## Lu14Si14O47 [Cm], neutral Si vacancy
DFT-r2SCAN results
net moment change per monovacancy (ΔM$_{vac}$): 0.00 Bohr magnetons

## Sc2Nb5C5 [P-1], neutral C vacancy
DFT-r2SCAN results
net moment change per monovacancy (ΔM$_{vac}$): 0.00 Bohr magnetons

## TaPtGa [F-43m], neutral Pt vacancy
DFT-r2SCAN results
net moment change per monovacancy (ΔM$_{vac}$): 0.00 Bohr magnetons

## Zn$_2$BiLi$_3$O$_6$ [P3$_1$12, trigonal], neutral $\mathrm{V_{O}}$ defect
r2SCAN+rVV10 results
net moment change per monovacancy (ΔM$_{vac}$): 0.00 Bohr magnetons

## MgB$_2$N$_2$ [R-3m, rhombohedral], neutral $\mathrm{V_{B}}$ defect
r2SCAN+rVV10 results
net moment change per monovacancy (ΔM$_{vac}$): 0.00 Bohr magnetons

## CaNd2Os3Si9 [Fmm2], neutral Ca vacancy
DFT-r2SCAN results
remark: 4f moments left out
net moment change per monovacancy (ΔM$_{vac}$): 0.00 Bohr magnetons

## Ti$_5$O$_{25}$As$_6$ [R-3, rhombohedral], neutral $\mathrm{V_{O}}$ defect
DFT-HSE06 results
net moment change per monovacancy (ΔM$_{vac}$): 0.00 Bohr magnetons

## wolframite-type gallium orthotantalate, neutral $\mathrm{V_{Ta}}$ defect
DFT-r2SCAN results
net moment change per monovacancy (ΔM$_{vac}$): 1 Bohr magnetons

## NiAl$_2$O$_4$ (nickel(II) aluminate) [Pnma, orthorhombic], neutral $\mathrm{V_{O}}$ defect
r2SCAN+U results
net moment change per monovacancy (ΔM$_{vac}$): 0.00 Bohr magnetons

## Y$_4$Gd$_3$CaN$_8$ [I4/mmm, tetragonal], neutral $\mathrm{V_{N}}$ defect
DFT-r2SCAN results
net moment change per monovacancy (ΔM$_{vac}$): 2.88 Bohr magnetons

## BiIn$_3$Se [P2$_1$/m, monoclinic], neutral $\mathrm{V_{In}}$ defect
r2SCAN+rVV10 results
net moment change per monovacancy (ΔM$_{vac}$): 0.00 Bohr magnetons

## 2H-molybdenum(IV) selenide [P6$_3$/mmc, hexagonal], neutral $\mathrm{V_{Se}}$ defect
DFT-r2SCAN results
net moment change per monovacancy (ΔM$_{vac}$): 0.00 Bohr magnetons

## Ga$_2$AgHf$_7$ [P4/mmm, tetragonal], neutral $\mathrm{V_{Ga}}$ defect
DFT-r2SCAN results
net moment change per monovacancy (ΔM$_{vac}$): 0.00 Bohr magnetons

## W$_{10}$V$_2$N$_{13}$ [Pmm2, orthorhombic], neutral $\mathrm{v_{N}}$ defect
DFT-r2SCAN results
net moment change per monovacancy (ΔM$_{vac}$): 0.36 Bohr magnetons

## Ta3Ni4Pt2 [Immm], neutral Ni vacancy
DFT-r2SCAN results
net moment change per monovacancy (ΔM$_{vac}$): 0.00 Bohr magnetons

## LiNiO2 [C2/m], neutral O vacancy
r2SCAN+U results
net moment change per monovacancy (ΔM$_{vac}$): 2 Bohr magnetons

## Zn$_2$Mg$_4$As$_2$Te$_3$ [I-4m2, tetragonal], neutral $\mathrm{V_{Te}}$ defect
r2SCAN+rVV10 results
net moment change per monovacancy (ΔM$_{vac}$): 0.00 Bohr magnetons

## AlCdSbS [R3m, rhombohedral], neutral $\mathrm{V_{S}}$ defect
r2SCAN+rVV10 results
net moment change per monovacancy (ΔM$_{vac}$): 0.00 Bohr magnetons

## BiSbS$_3$ [Pnma, orthorhombic], neutral $\mathrm{V_{S}}$ defect
HSE06+D3 results
net moment change per monovacancy (ΔM$_{vac}$): 0.00 Bohr magnetons

## Sr$_4$GeTe$_2$ [Cc, monoclinic], neutral $\mathrm{V_{Te}}$ defect
r2SCAN+rVV10 results
net moment change per monovacancy (ΔM$_{vac}$): 0.00 Bohr magnetons

## In$_2$VO$_8$As [Pmma, orthorhombic], neutral $\mathrm{v_{O}}$ defect
DFT-r2SCAN results
net moment change per monovacancy (ΔM$_{vac}$): 0.00 Bohr magnetons

## orthorhombic magnesium silicon nitride, neutral $\mathrm{V_{N}}$ defect
DFT-r2SCAN results
net moment change per monovacancy (ΔM$_{vac}$): 1 Bohr magnetons

## OsIrSbTeS$_2$ [P2$_1$, monoclinic], neutral $\mathrm{V_{Te}}$ defect
r2SCAN+rVV10 results
net moment change per monovacancy (ΔM$_{vac}$): 0.00 Bohr magnetons

## Li8Zr7N12 [C2/m], neutral N vacancy
DFT-r2SCAN results
net moment change per monovacancy (ΔM$_{vac}$): 0.00 Bohr magnetons

## Pd$_{22}$Ni$_9$Tc$_{33}$ [P-6m2, hexagonal], neutral $\mathrm{V_{Ni}}$ defect
DFT-r2SCAN results
net moment change per monovacancy (ΔM$_{vac}$): 0.00 Bohr magnetons

## V$_6$CoBa$_7$O$_{21}$Cl$_4$ [Cmcm, orthorhombic], neutral $\mathrm{v_{O}}$ defect
r2SCAN+U results
net moment change per monovacancy (ΔM$_{vac}$): -2 Bohr magnetons

## IrNiNa$_2$O$_6$ [R3, rhombohedral], neutral $\mathrm{V_{O}}$ defect
r2SCAN+U results
net moment change per monovacancy (ΔM$_{vac}$): 2 Bohr magnetons

## Au$_6$KSb$_2$ [P4/mmm, tetragonal], neutral $\mathrm{V_{K}}$ defect
DFT-r2SCAN results
net moment change per monovacancy (ΔM$_{vac}$): 0.00 Bohr magnetons

## Nd$_7$CO$_{10}$ [P-1, triclinic], neutral $\mathrm{V_{Nd}}$ defect
DFT-r2SCAN results
remark: 4f moments left out
net moment change per monovacancy (ΔM$_{vac}$): 1 Bohr magnetons

## Ti$_9$Bi$_4$O$_{18}$ [P-1, triclinic], neutral $\mathrm{V_{O}}$ defect
DFT-PBEsol results
net moment change per monovacancy (ΔM$_{vac}$): 0.00 Bohr magnetons

## V$_3$B$_2$O$_6$ [Pnnm, orthorhombic], neutral $\mathrm{v_{V}}$ defect
r2SCAN+U results
net moment change per monovacancy (ΔM$_{vac}$): 1.09 Bohr magnetons

## HfZnN$_2$ [Pna2$_1$, orthorhombic], neutral $\mathrm{V_{Hf}}$ defect
DFT-r2SCAN results
net moment change per monovacancy (ΔM$_{vac}$): 2 Bohr magnetons